Calculated properties

Within r2SCAN+rVV10, amorphous Sb38Te23Ge20Se19 (remark: a learned potential made the glass; its conductivities tend to be high) is found to have a k_min(300 K) in the Cahill-Pohl model of 0.29 W m-1 K-1, a high-temperature k_min from the Cahill model of 0.30 W m-1 K-1, a longitudinal sound velocity of 2.50 km/s and a transverse sound velocity of 1.38 km/s.

Within HSE06, a Si-on-O antisite in amorphous La0.1818Si0.1818O0.6364 (remark: this method missed its lab check; a learned potential made the glass) is found to have a σ of the vertical level E − E_V over sites, q = +1 → +2 of 0.67 eV, a σ of the vertical level E − E_V over sites, q = +1 → 0 of 0.40 eV, a σ of the vertical level E − E_V over sites, q = 0 → +1 of 0.17 eV, a σ of the vertical level E − E_V over sites, q = -1 → 0 of 0.59 eV, a σ of the vertical level E − E_V over sites, q = -1 → -2 of 0.42 eV and a σ of the vertical level E − E_V over sites, q = -2 → -1 of 0.47 eV.

Within r2SCAN+rVV10, amorphous Ge15S50Se35 (remark: a learned potential made the glass; this method failed its lab check; its conductivities tend to be low) is found to have an Allen–Feldman κ at 600 K of 0.134 W m-1 K-1.

Within r2SCAN+rVV10, amorphous Se37Ge29S22Sb12 (remark: a learned potential made the glass; this method failed its lab check; its conductivities tend to be low) is found to have a κ_AF(300 K) of 0.170 W m-1 K-1 and a thermal diffusivity a (T = 300 K) of 0.123 mm²/s.

Within r2SCAN, amorphous Fe75B18Co7 (remark: a learned potential made the glass) is found to have a harmonic phonon specific heat at 500 K of 0.490 kJ/(kg K) and a harmonic phonon specific heat at 600 K of 0.498 kJ/(kg K).

P on Al's site in amorphous Al2O3 (mean over sites) was studied in HSE06 (remark: this method failed its lab check; a learned potential made the glass), where its (2+/0) defect level above the top of the valence band equals 3.16 eV and its (2+/0) defect level below the bottom of the conduction band equals 2.30 eV.

Within r2SCAN+rVV10, amorphous Al52Si35Hf13 oxide (remark: a learned potential made the glass) is found to have a density d of 3.71 g/cm³.

amorphous Ge0.2As0.5Te0.3 was studied in r2SCAN+rVV10 (remark: a learned potential made the glass; this method failed its lab check; its conductivities tend to be low), where its κ_AF(300 K) equals 0.155 W m-1 K-1 and its thermal diffusivity a (T = 300 K) equals 0.114 mm²/s.

Within r2SCAN+rVV10, amorphous Sn57Si29W14 oxide (remark: a learned potential made the glass) is found to have a mean Z*_O of -1.88 e, a mean Z*_Si of 3.51 e, a mean Z*_Sn of 4.03 e and a mean Z*_W of 5.20 e.

amorphous Hf0.65Zr0.35O2 was studied in r2SCAN+rVV10 (remark: a learned potential made the glass), where its harmonic phonon specific heat at 500 K equals 0.372 kJ/(kg K) and its harmonic phonon specific heat at 600 K equals 0.384 kJ/(kg K).

Within r2SCAN+rVV10, amorphous Ge16Ag13Te71 (remark: a learned potential made the glass; this method failed its lab check; its conductivities tend to be low) is found to have an Allen–Feldman κ at 600 K of 0.153 W m-1 K-1.

Within r2SCAN, amorphous Si0.39Ca0.27B0.21Al0.13O0.88N0.45 (remark: a learned potential made the glass) is found to have a total dielectric constant (electronic + ionic) of 8.184.

amorphous Fe56B24Ti20 was studied in r2SCAN (remark: a learned potential made the glass; this method failed its lab check), where its lattice thermal conductivity at 300 K equals 0.86 W m-1 K-1.

Within r2SCAN+rVV10, amorphous Hf0.88Ba0.12O0.92N0.64 (remark: a learned potential made the glass) is found to have a density d of 9.20 g/cm³.

amorphous Hf0.78Zr0.17Al0.05O1.05N0.62 was studied in r2SCAN (remark: a learned potential made the glass), where its total dielectric constant (electronic + ionic) equals 26.873.

Within HSE06, F on O's site in amorphous Si4O5N2 (mean over sites) (remark: this method missed its lab check in oxides; a learned potential made the glass; HSE06 spreads holes too much in silica; only 3 of 6 sites gave a value; often inside a band) is found to have a vertical defect level above E_v, charge state 0 to -1 of 5.47 eV and a vertical trap depth below the conduction band edge for q = 0 → -1 of -0.11 eV.

amorphous Al2O3-doped ZrO2 (13 mol% Al2O3) was studied in r2SCAN+rVV10 (remark: a learned potential made the glass), where its harmonic phonon specific heat at 100 K equals 0.179 kJ/(kg K), its harmonic phonon specific heat at 150 K equals 0.291 kJ/(kg K), its harmonic phonon specific heat at 200 K equals 0.380 kJ/(kg K), its harmonic phonon specific heat at 250 K equals 0.447 kJ/(kg K), its harmonic phonon specific heat at 300 K equals 0.496 kJ/(kg K) and its harmonic phonon specific heat at 400 K equals 0.559 kJ/(kg K).

an amorphous solid of 70.5% SiO2, 10.4% CaO, 13.2% Na2O, 5.9% MgO by moles was studied in r2SCAN+rVV10 (remark: a learned potential made the glass; this method failed its lab check; its conductivities tend to be low), where its Allen–Feldman κ at 600 K equals 0.963 W m-1 K-1.

Within HSE06, amorphous Ge39Te31.3Se21.7Si8 (remark: a learned potential made the glass) is found to have a calculated bandgap without tail states of 1.576 eV.

amorphous Hf83Pb12Si5 oxide was studied in r2SCAN+rVV10 (remark: a learned potential made the glass; this method failed its lab check; its conductivities tend to be low), where its Allen–Feldman κ at 600 K equals 0.848 W m-1 K-1.

Within r2SCAN+rVV10, amorphous Sn50Si30W20 oxide (remark: a learned potential made the glass; this method failed its lab check; its conductivities tend to be low) is found to have a κ_AF(300 K) of 0.516 W m-1 K-1 and a thermal diffusivity a (T = 300 K) of 0.257 mm²/s.

amorphous CaO-doped SiO2 (5 mol% CaO) was studied in r2SCAN+rVV10 (remark: a learned potential made the glass; this method failed its lab check; its conductivities tend to be low), where its κ_AF(300 K) equals 0.963 W m-1 K-1 and its thermal diffusivity a (T = 300 K) equals 0.562 mm²/s.

amorphous Y2O3-doped SiO2 (16.3 mol% Y2O3) was studied in r2SCAN with HSE06's shift (remark: a learned potential made the glass), where its calculated optical gap E_opt from Tauc extrapolation equals 6.701 eV and its index of refraction at 633 nm equals 1.628.

amorphous Se52Ge30Te13S5 was studied in r2SCAN (remark: a learned potential made the glass), where its total dielectric constant (electronic + ionic) equals 10.025.